Calculated properties

r²SCAN gives Sc2RhZn3 (R-3m) a bulk modulus B of 116 GPa.
r2SCAN+rVV10 predicts that hexagonal Au3 Bi3 Sr1 (P63/m) has a bulk modulus B of 56 GPa.
r²SCAN gives MnRhZn (Cm) a bulk modulus B of 149 GPa.
r2SCAN+U gives monoclinic Mn4 O13 Sr7 (P21/c) a bulk modulus B of 91 GPa.
r2SCAN+rVV10 predicts that Ba6N2Te3 (R-3c) has a bulk modulus B of 36 GPa.
r2SCAN+rVV10 gives orthorhombic Ba2 Ge1 La1 Se5 (Cmc21) a bulk modulus B of 38 GPa.
r²SCAN predicts that monoclinic Ga1 Ge1 Pt2 (P21/m) has a bulk modulus B of 151 GPa.
r2SCAN+rVV10 predicts that La8GeSe7 (Fm-3m) has a bulk modulus B of 73 GPa.
r²SCAN predicts that tetragonal Al1 Ir2 Mn2 Ti2 Zn1 (P-4m2) has a bulk modulus B of 165 GPa.
r²SCAN predicts that monoclinic Ag2 Al1 Ga1 (C2/c) has a bulk modulus B of 92 GPa.
r2SCAN+rVV10 gives K2As3 (Fmmm) a bulk modulus B of 18 GPa.
r2SCAN+rVV10 predicts that MnTa2NbS8 (Pmm2) has a bulk modulus B of 50 GPa.
r²SCAN predicts that orthorhombic Fe1 Ga4 La1 (Pmma) has a bulk modulus B of 76 GPa.
r²SCAN gives tetragonal As1 La1 Pt3 (P4/nmm) a bulk modulus B of 153 GPa.
r2SCAN+rVV10 predicts that tetragonal Co1 In2 Se4 (I-42m) has a bulk modulus B of 38 GPa.
r²SCAN gives orthorhombic Ag1 Ca1 F3 (Pnma) a bulk modulus B of 69 GPa.
r²SCAN predicts that tetragonal Fe1 Ga8 Sc2 (P4/mmm) has a bulk modulus B of 89 GPa.
r2SCAN+U predicts that orthorhombic Ho1 Mn2 O5 (Pbam) has a bulk modulus B of 180 GPa.
r²SCAN gives NiAs-type titanium arsenide a bulk modulus B of 125 GPa.
r²SCAN predicts that Ag2SiS3 (Cc) has a bulk modulus B of 58 GPa.
r²SCAN gives cubic Ga5 H15 Rb8 (Fd-3) a bulk modulus B of 13 GPa.
r²SCAN predicts that monoclinic Ga1 Si1 Zr2 (P21/m) has a bulk modulus B of 134 GPa.
r²SCAN predicts that LaMg2Zn2Sn2 (R-3m) has a bulk modulus B of 56 GPa.
r²SCAN predicts that YNiRhGa2 (P4/nmm) has a bulk modulus B of 129 GPa.
r²SCAN predicts that tetragonal Ag1 Cu4 Zn8 (I4/mmm) has a bulk modulus B of 110 GPa.
r²SCAN gives rhombohedral Al1 B6 Bi1 O18 Sr6 (R-3) a bulk modulus B of 89 GPa.
r²SCAN predicts that tetragonal C1 In1 La2 Y1 (P4/mmm) has a bulk modulus B of 65 GPa.
r²SCAN gives trigonal Au1 Pd2 Sn2 (P3m1) a bulk modulus B of 114 GPa.
r²SCAN predicts that tetragonal Ga2 O6 Sr3 (I4/mmm) has a bulk modulus B of 126 GPa.
r²SCAN gives LaTa7O19 (P-6c2) a bulk modulus B of 201 GPa.
r²SCAN gives monoclinic P1 Se2 Si1 Y4 (P2/m) a bulk modulus B of 79 GPa.
r²SCAN predicts that tetragonal Cu2 Ge4 Ta1 Ti1 (P4mm) has a bulk modulus B of 144 GPa.